BiNa3As6Se12 in P-3, #147
functional: DFT-PBEsol
effective mass of electrons: 0.25 m_0

ZnCd2Mg3Te6 in P-4m2, #115
functional: PBEsol+D3
effective mass of electrons: 0.12 m_0

BaCaPCl in R3m
functional: DFT-PBEsol
effective mass of electrons: 0.48 m_0

GaB7N8 in Imm2, #44
functional: GFN1-xTB (tight binding)
effective mass of electrons: 0.96 m_0

C2H6Zn in P21/c, #14, under 1 GPa pressure
functional: HSE06+D3
effective mass of electrons: 1.01 m_0

Ca4H6BrCl in C2/m, +3% uniaxial strain along [010], other dimensions held
functional: MS0
remark: doubtful
effective mass of electrons: 0.70 m_0

calcium indium oxide in I4/mmm, #139
functional: DFT-PBEsol
effective mass of electrons: 0.19 m_0

CO2 in Pbcn, at 4.5 GPa
functional: TASK
remark: doubtful
effective mass of electrons: 2.52 m_0

Zn4SSe2Te in I-42m, #121
functional: DFT-r2SCAN
effective mass of electrons: 0.14 m_0

CsSbTe2 in R3m, #160, strained +3.6% in shear between [0001] and [11-20]
functional: DFT-PBEsol
effective mass of electrons: 0.14 m_0

Te2SeSO8 in Cm, #8
functional: TASK
effective mass of electrons: 0.60 m_0

α-SnSe in Pnma
functional: GAM
effective mass of electrons: 0.20 m_0

CF4 in Cmc21, at 2 GPa
functional: rev-vdW-DF2
effective mass of electrons: 0.67 m_0

C9H5N in P-1, at 1.5 GPa
functional: DFT (LDA)
remark: doubtful
effective mass of electrons: 2.44 m_0

KSbCl4 in C2/m, #12
functional: HSE06+D3(BJ)
remark: doubtful
effective mass of electrons: 0.75 m_0

TaCaNO2 in Imma, #74
functional: DFT-r2SCAN
effective mass of electrons: 0.34 m_0

ordered Hf0.75Zr0.25O2 in R-3m, #166, under 15 GPa pressure
functional: DFT-PBEsol
remark: doubtful: two programs disagree under PBEsol
effective mass of electrons: 0.90 m_0

TaBiBa2O6 in C2/m, #12, (010)-plane biaxial strain: +3%, cell clamped out of plane
functional: DFT-HSE06
effective mass of electrons: 0.51 m_0

AsS2 in C2/m, #12
functional: optPBE-vdW
effective mass of electrons: 0.59 m_0

SnBi2SrO6 in R3, #146, (10-10)-plane biaxial strain: -2.4%, cell clamped out of plane
functional: DFT-r2SCAN
effective mass of electrons: 0.97 m_0

ZnHgMgSe3 in Imm2, #44
functional: HLE17
effective mass of electrons: 0.16 m_0

LiZn2AlSe4 in I-4
functional: SCAN+rVV10
effective mass of electrons: 0.19 m_0

Pt2HfSe6 in C2/m, #12
functional: mTASK
effective mass of electrons: 0.73 m_0

Zr3PbBa2O9 in C2, #5, (100)-plane biaxial strain: +3.6%, cell clamped out of plane
functional: DFT-PBEsol
effective mass of electrons: 0.75 m_0

H4MnO2Cl2 in C2/m, #12, +3% uniaxial deformation along [001]
functional: mBJ
remark: not the ground state; doubtful: the differences between the cells may be largely numerical noise or rounding
effective mass of electrons: 2.86 m_0

Pb3Cd2S5 in I4/mmm
functional: HISS+SOC
effective mass of electrons: 0.22 m_0

TaYMgSrO6 in F-43m, #216
functional: DFT-PBEsol
remark: doubtful: two programs disagree under PBEsol
effective mass of electrons: 0.85 m_0

Sr2TeSe2 in I4/mmm, #139, under 1 GPa pressure
functional: DFT-PBEsol
effective mass of electrons: 0.30 m_0

SnW2S5Te in Cm, #8
functional: r2SCAN+D3(BJ)
effective mass of electrons: 1.29 m_0

GaNa4Cl5 in C2/m, #12, -2% equibiaxial strain in (001)
functional: DFT-PBEsol
effective mass of electrons: 1.25 m_0

cesium sodium scandium chloride double perovskite, constrained to the Cs2NaTbCl6 lattice
functional: DFT-HSE06
remark: doubtful
effective mass of electrons: 3.35 m_0

Sr3Bi2O4Te2 in R-3m
functional: HSE06+D3(BJ)
effective mass of electrons: 0.47 m_0